Calculated properties

Crystal; Symmetry; Case; Theory; Remark; Result
MgAl₂O₄ spinel; Fd3̄m, No. 227; P-for-O substitution (P_O); G0W0@r2SCAN + r2SCAN relaxation energies; "the host's gap may be too narrow; not converged with the cell's size; not checked against measurements"; (0/1−) thermodynamic transition level above the valence band edge 4.83 eV
Ge₄SeS₃; P1̄, No. 2; C-for-Ge substitution (C_Ge), at the 2i position of the ordered alloy, a site surrounded by 2 S and 1 Se atoms at 2.47 Å on average; DD-RSH-CAM; -; "(2+/1+) thermodynamic transition level above the valence band edge 0.34 eV; (2+/1+) thermodynamic transition level below the conduction band edge 1.24 eV; (1+/0) thermodynamic transition level above the valence band edge 0.77 eV; (1+/0) thermodynamic transition level below the conduction band edge 0.80 eV; (0/1−) thermodynamic transition level above the valence band edge 1.03 eV; (0/1−) thermodynamic transition level below the conduction band edge 0.54 eV"
HfZrO₄; Pc, No. 7; H-W pair (Hᵢ–W_Hf), total magnetic moment 1 μB for q = -2 and 0 μB for q = -3, metastable configuration at q = -3; DFT-r2SCAN; this method missed its lab check; "(2−/3−) thermodynamic transition level above the valence band edge 4.46 eV; (2−/3−) thermodynamic transition level below the conduction band edge 0.01 eV"
Mg₃CdTe₄; P4̄3m, No. 215; Be-for-Mg substitution (Be_Mg), alloy with an ordered atomic arrangement; DD-RSH-CAM; "spin-orbit coupling matters here, and is left out; a charge may not be stable"; "(2+/0) thermodynamic transition level above the valence band edge 0.21 eV; (2+/0) thermodynamic transition level below the conduction band edge 3.14 eV"
4H-SiC; -; Mg-B pair (Mg_Si–B_Si), on two quasi-cubic Si lattice sites, total spin moment 3 μB in the 0 charge state and 2 μB in the -1 charge state, a metastable rather than ground state in the -1 charge state; HISS; "the spin is unsure; this method missed its lab check"; "(0/1−) thermodynamic transition level above the valence band edge 0.88 eV; (0/1−) thermodynamic transition level below the conduction band edge 2.80 eV"
interstitial Ir in amorphous GeSe; -; most stable site in each amorphous cell, cell-averaged; PBEsol on r2SCAN geometries; "not checked against measurements; a learned potential made the glass"; (1+/1−) thermodynamic transition level above the valence band edge 0.47 eV
zinc-blende GaAs; F-43m; interstitial Rh, in its lowest form at each charge; DFT-HSE06; -; "(1+/0) thermodynamic transition level above the valence band edge 0.78 eV; pressure coefficient of the (+1/0) transition level relative to the valence band maximum -3 meV/GPa; pressure coefficient of the (+1/0) transition level relative to the conduction band, as depth below the CBM 120 meV/GPa"
GaAl₃P₄; P4̄3m, No. 215; Cl interstitial (Clᵢ), alloy with an ordered atomic arrangement; DD-RSH-CAM; "a lower state may be missing; this method missed its lab check"; "(1+/1−) thermodynamic transition level above the valence band edge 1.45 eV; (1+/1−) thermodynamic transition level below the conduction band edge 1.01 eV"
MgZn₇Se₈; F4̄3m, No. 216; Nb-for-Zn substitution (Nb_Zn), alloy with ordered site occupancy, 4b crystallographic site with 4 adjacent selenium atoms, 2.47 Å away on average; G0W0@r2SCAN + r2SCAN relaxation energies; "less sure for a partly filled d or f shell; a charge may not be stable; an unsure finite-size correction; the host's gap may be too narrow; not converged with the cell's size; not checked against measurements"; (3+/2+) thermodynamic transition level above the valence band edge 0.47 eV
zinc blende InP; -; Bi-for-In substitution (Bi_In), M_tot = 1 μ_B at q = +1, M_tot = 0 μ_B at q = 0; DFT-r2SCAN; this method missed its lab check; "(1+/0) thermodynamic transition level above the valence band edge 0.51 eV; (1+/0) thermodynamic transition level below the conduction band edge 0.52 eV"
substitutional defect Ca_W in an unsupported 2H-WSe₂ sheet one monolayer thick; -; -; r2SCAN+rVV10; such values missed their lab check; "(1+/0) thermodynamic transition level above the valence band edge -0.09 eV; (1+/0) thermodynamic transition level below the conduction band edge 1.79 eV; charge-state transition energy E(+1/0) on the absolute vacuum scale -5.44 eV; (0/1−) thermodynamic transition level above the valence band edge 0.76 eV; (0/1−) thermodynamic transition level below the conduction band edge 0.94 eV; charge-state transition energy E(0/-1) on the absolute vacuum scale -4.58 eV"
InAl₇N₈; Cm, No. 8; Sr-for-In substitution (Sr_In), alloy with an ordered atomic arrangement; DD-RSH-CAM; "a charge may not be stable; this method missed its lab check"; "(2+/1+) thermodynamic transition level above the valence band edge 0.73 eV; (2+/1+) thermodynamic transition level below the conduction band edge 4.49 eV; (1+/0) thermodynamic transition level above the valence band edge 1.36 eV; (1+/0) thermodynamic transition level below the conduction band edge 3.86 eV; (0/1−) thermodynamic transition level above the valence band edge 2.11 eV; (0/1−) thermodynamic transition level below the conduction band edge 3.11 eV"
tetragonal SrTiO₃; I4/mcm, No. 140; Zn-for-Ti substitution (Zn_Ti), M_tot = 1 μ_B at q = -1, M_tot = 0 μ_B at q = -2; HISS; "one charge is never the lowest (negative U); depends on the cell's size; the host itself traps this carrier about as well; may include a distortion of the host itself; this method missed its lab check"; "(1−/2−) thermodynamic transition level above the valence band edge 0.70 eV; (1−/2−) thermodynamic transition level below the conduction band edge 3.35 eV"
monoclinic HfO₂; -; S-Lu pair (S_O–Lu_Hf), energetically preferred configuration in each charge state; DD-r2SCAN; not checked against measurements; "(3+/1+) thermodynamic transition level above the valence band edge 2.11 eV; pressure coefficient of the (+3/+1) transition level relative to the valence band maximum 19 meV/GPa; pressure coefficient of the (+3/+1) transition level relative to the conduction band, as depth below the CBM -12 meV/GPa"
α-quartz SiO2; P3221; Mg on Si's site next to interstitial Li, net spin 1 μB at charge 0 and 0 μB at charge -1; DFT-r2SCAN; this method missed its lab check; "(0/1−) thermodynamic transition level above the valence band edge 1.32 eV; (0/1−) thermodynamic transition level below the conduction band edge 5.29 eV"
cubic diamond (C); -; H-N pair (Hᵢ–N_C), M_tot = 1 μ_B at q = +1, M_tot = 0 μ_B at q = 0; DFT-HSE06; -; "(1+/0) thermodynamic transition level above the valence band edge 0.82 eV; (1+/0) thermodynamic transition level below the conduction band edge 4.48 eV"
Ga₃AlP₄; P4̄3m, No. 215; Zr-for-Ga substitution (Zr_Ga), alloy with an ordered atomic arrangement; r2SCAN with HSE06 band edges; "less sure for a partly filled d or f shell; this method missed its lab check"; "(1+/0) thermodynamic transition level above the valence band edge 1.42 eV; (1+/0) thermodynamic transition level below the conduction band edge 0.86 eV; (0/1−) thermodynamic transition level above the valence band edge 2.14 eV; (0/1−) thermodynamic transition level below the conduction band edge 0.14 eV"
rhombohedral BaTiO3; R3m; interstitial W; G0W0@r2SCAN + r2SCAN relaxation energies; "a lower state may be missing; spin-orbit coupling matters here, and is left out; less sure for a partly filled d or f shell; an unsure finite-size correction; the host's gap is unsure; the guest may have taken a host atom's site; not converged with the cell's size; not checked against measurements"; (6+/5+) thermodynamic transition level above the valence band edge 2.27 eV
Si₂CN₄; Aea2, No. 41; Mn interstitial (Mnᵢ); DFT-HSE06; "a lower state may be missing; less sure for a partly filled d or f shell; the host's gap may be too narrow; this method missed its lab check"; "(1−/2−) thermodynamic transition level above the valence band edge 4.45 eV; (1−/2−) thermodynamic transition level below the conduction band edge 1.34 eV"
ScAl₇N₈; Cm, No. 8; Nb-for-Al substitution (Nb_Al), ordered-alloy cell, site 2a, N coordination number 4, mean interatomic distance to these N atoms 1.91 Å; G0W0@r2SCAN + r2SCAN relaxation energies; "less sure for a partly filled d or f shell; a charge may not be stable; the host's gap may be too narrow; not converged with the cell's size; not checked against measurements"; (1−/2−) thermodynamic transition level above the valence band edge 5.70 eV
interstitial Ni in amorphous ZrSiO₄; -; most stable site in each amorphous cell, cell-averaged; PBEsol on r2SCAN geometries; "not checked against measurements; a learned potential made the glass"; "(2+/1+) thermodynamic transition level above the valence band edge 1.73 eV; (1+/0) thermodynamic transition level above the valence band edge 2.37 eV"
cubic Y2O3; Ia-3; Hf on Y's site next to a vacancy of O, in its lowest form at each charge; HSEsol; not checked against measurements; "(0/1−) thermodynamic transition level above the valence band edge 5.39 eV; pressure coefficient of the (0/-1) transition level relative to the valence band maximum 27 meV/GPa; pressure coefficient of the (0/-1) transition level relative to the conduction band, as depth below the CBM 0 meV/GPa"
S replacing one Se atom in isolated 1L puckered GeSe; -; -; dielectric-dependent range-separated hybrid r2SCAN; "the defect holds the carrier little better than the perfect sheet does; the same atoms are lower as another defect; an unsure charge correction; such values missed their lab check"; "(0/2−) thermodynamic transition level above the valence band edge 2.64 eV; (0/2−) thermodynamic transition level below the conduction band edge 0.01 eV; charge-state transition energy E(0/-2) on the absolute vacuum scale -2.87 eV"
zinc-blende GaP; F-43m; Rh on Ga's site, in its lowest form at each charge; DFT-r2SCAN; "the spin is unsure; not checked against measurements"; "(0/1−) thermodynamic transition level above the valence band edge 0.74 eV; pressure coefficient of the (0/-1) transition level relative to the valence band maximum 17 meV/GPa; pressure coefficient of the (0/-1) transition level relative to the conduction band, as depth below the CBM -36 meV/GPa"
monoclinic ZrO₂; P2₁/c, No. 14; Nb-Ge pair (Nb_Zr–Ge_Zr), energetically preferred configuration in each charge state; DFT-HSE06; "its two charges lie on unlike sites or axes; not checked against measurements"; "(1+/1−) thermodynamic transition level above the valence band edge 3.68 eV; pressure coefficient of the (+1/-1) transition level relative to the valence band maximum 36 meV/GPa; pressure coefficient of the (+1/-1) transition level relative to the conduction band, as depth below the CBM -39 meV/GPa"
α-quartz GeO₂; -; Au interstitial (Auᵢ); DFT-HSE06; "a lower state may be missing; spin-orbit coupling matters here, and is left out; less sure for a partly filled d or f shell; the host's gap may be too narrow; this method missed its lab check"; "(2+/1+) thermodynamic transition level above the valence band edge 1.31 eV; (2+/1+) thermodynamic transition level below the conduction band edge 4.27 eV; (1+/1−) thermodynamic transition level above the valence band edge 4.55 eV; (1+/1−) thermodynamic transition level below the conduction band edge 1.04 eV"
Zn2SnO4; P4122; Mg on Sn's site; G0W0@r2SCAN + r2SCAN relaxation energies; "the host's gap may be too narrow; the carriers probably lie mostly on the host's atoms; not converged with the cell's size; not checked against measurements"; (1−/2−) thermodynamic transition level above the valence band edge 1.43 eV
GaAlSb₂; P4̄m2, No. 115; Co-for-Ga substitution (Co_Ga), alloy with an ordered atomic arrangement; r2SCAN+rVV10 with HSE06 band edges; "spin-orbit coupling matters here, and is left out; less sure for a partly filled d or f shell; this method missed its lab check"; "(0/1−) thermodynamic transition level above the valence band edge 0.09 eV; (0/1−) thermodynamic transition level below the conduction band edge 1.00 eV"
InAl3As4; P-43m; F on As's site, an ordered alloy; G0W0@r2SCAN + r2SCAN relaxation energies; "a charge may not be stable; not converged with the cell's size; not checked against measurements"; "(0/1−) thermodynamic transition level above the valence band edge 2.17 eV; (1−/2−) thermodynamic transition level above the valence band edge 2.07 eV"
2H-AlN; -; Os-for-Al substitution (Os_Al), M_tot = 1 μ_B at q = 0, M_tot = 2 μ_B at q = -1; DFT-r2SCAN; this method missed its lab check; "(0/1−) thermodynamic transition level above the valence band edge 3.36 eV; (0/1−) thermodynamic transition level below the conduction band edge 1.55 eV"
nearest-neighbor C_S–C_S pair on opposite sides of a free-standing 2H-MoS₂ monolayer; -; -; r2SCAN+rVV10; such values missed their lab check; "(1+/0) thermodynamic transition level above the valence band edge -0.23 eV; (1+/0) thermodynamic transition level below the conduction band edge 2.00 eV; charge-state transition energy E(+1/0) on the absolute vacuum scale -6.39 eV; (0/1−) thermodynamic transition level above the valence band edge 0.93 eV; (0/1−) thermodynamic transition level below the conduction band edge 0.84 eV; charge-state transition energy E(0/-1) on the absolute vacuum scale -5.23 eV"
substrate-free 1L 2H-MoTe₂ containing an intralayer Mn interstitial; -; -; DFT-HSE06; "the defect holds the carrier little better than the perfect sheet does; such values missed their lab check"; "(1−/2−) thermodynamic transition level above the valence band edge 1.73 eV; (1−/2−) thermodynamic transition level below the conduction band edge -0.16 eV; charge-state transition energy E(-1/-2) on the absolute vacuum scale -3.49 eV"